Calculated properties

Sr2ScO3Cl (P4/nmm), +3% uniaxial strain along [110] by r2SCAN+D3(BJ)-ATM -> calculated Eg (direct) 4.699 eV
monoclinic Li2PbGeTeS2Se (Cm, no. 8) by r2SCAN -> atomic volume 23.8 A^3/atom
monoclinic InAl2Te3 (C2/m, no. 12) by r2SCAN+D3(BJ) -> theoretical density 4.623 g/cm3, average distance from each atom to its closest neighbor 2.631 Å, unit-cell edge length a 18.44 Å, cell length b 4.142 Å, length of lattice vector c 10.81 Å, interaxial angle β in the conventional cell 106.2 degrees
rhombohedral Al2ZrN2 (R-3m, no. 166), using the Sc2ZrN2 cell parameters by HSE06+D3(BJ) -> calculated energy gap 0.00 eV
rhombohedral LaAuPd2 (R3m, no. 160) by HSE06 -> ΔEf -0.75 eV per atom
tetragonal Hf2Al (I4/mmm, no. 139) by PBEsol -> ab-plane ρ × λ 12.51 10⁻¹⁶ Ω m², ρλ figure of merit for c-axis transport 36.05 10⁻¹⁶ Ω m²
BAl4As4Sb (I-4m2), +1.5% shear strain between [100] and [001] by DD-PBE0 -> calculated energy gap 0.87 eV
wurtzite beryllium telluride, (11-20) biaxial strain, ε = -0.75% by evGW0@r2SCAN -> calculated energy gap 3.20 eV; vs measured: unstrained BeTe (F-43m): band gap 2.8 eV (indirect)